Computed values

compound  symmetry  case  theory  remark  result
titanium monosilicide (TiSi)  Cmmm  -  PBEsol  -  D(E) averaged from about 0.2 eV below to about 0.2 eV above E_F 0.566 states/eV per atom; average v_F 4.447 10⁵ m/s
Fe2Pt2PdNi  Cm  uniaxially strained by +2.4% along [100]  PBE  -  D(E) averaged from about 0.2 eV below to about 0.2 eV above E_F 0.841 states/eV per atom; spin polarization near E_F -53.26 %; maximum site-projected spin moment 2.966 μB
In3Al2NSb4  R3m  -  BLYP  -  D(E) averaged from about 0.2 eV below to about 0.2 eV above E_F 0.175 states/eV per atom
CaF2-type cobalt disilicide  -  under +4.5% shear between [110] and [001]  PBEsol  -  D(E) averaged from about 0.2 eV below to about 0.2 eV above E_F 0.358 states/eV per atom; average v_F 7.130 10⁵ m/s
Sr2HfSnTe6  P-3m1  at 3 GPa  PBE  -  D(E) averaged from about 0.2 eV below to about 0.2 eV above E_F 0.482 states/eV per atom
AuTe2I  Pmma  +2.4% biaxial strain in the (001) plane  PBEsol  doubtful  D(E) averaged from about 0.2 eV below to about 0.2 eV above E_F 0.119 states/eV per atom
TaInS2  P-6m2  -  PBE  -  D(E) averaged from about 0.2 eV below to about 0.2 eV above E_F 0.379 states/eV per atom; average v_F 4.893 10⁵ m/s; VRH shear modulus G 26.62 GPa; VRH-averaged elastic modulus E 68.58 GPa; elastic constant C11 144.5 GPa; elastic constant C12 41.27 GPa
Ba3Cu3SiGe2  R32  -  PBE+D3  -  D(E) averaged from about 0.2 eV below to about 0.2 eV above E_F 0.673 states/eV per atom
IrCo  Pm  -  PBE  -  D(E) averaged from about 0.2 eV below to about 0.2 eV above E_F 1.349 states/eV per atom; spin polarization near E_F -14.16 %; maximum site-projected spin moment 1.682 μB
YBaCuMnO5  P4mm  -  r2SCAN  -  D(E) averaged from about 0.2 eV below to about 0.2 eV above E_F 0.215 states/eV per atom; spin polarization near E_F 69.76 %; maximum site-projected spin moment 3.453 μB
PtNi3Si4  Pm  -1.5% biaxial strain in the (100) plane  revPBE  -  D(E) averaged from about 0.2 eV below to about 0.2 eV above E_F 0.292 states/eV per atom
B2 AuLi  -  -  PBEsol  -  D(E) averaged from about 0.2 eV below to about 0.2 eV above E_F 0.239 states/eV per atom; elastic constant C11 57.55 GPa; elastic constant C12 74.94 GPa; elastic constant C44 50.94 GPa